Simulation summary

K2UBr6 (Fm-3m) by HSE06 (remark: doubtful) => calculated band-gap energy 0.00 eV
Mg₄NiCu₂ (R3̄m) by HISS => calculated band-gap energy 0.00 eV